First-principles data

formula; theory; remark; result
film of TbMg(110) on YF₃(010); r2SCAN+rVV10; this method failed a lab check: work of separation; separation work 0.74 J/m2
film of TeO₂(100) on CdAs₂(110); r2SCAN+rVV10; -; "separation work 0.76 J/m2; minimum distance across the interface d_min 2.19 Å; dipole potential step across the interface -0.25 eV"
C2/c Y2SiO5(10-1) on I41/amd HfSiO4(100); r2SCAN+rVV10; -; "separation work 1.56 J/m2; minimum distance across the interface d_min 2.16 Å; dipole potential step across the interface -1.42 eV"
film of AgInS₂(101) on MoSe₂(0001); r2SCAN+rVV10; -; "separation work 0.27 J/m2; minimum distance across the interface d_min 3.09 Å; dipole potential step across the interface 0.21 eV"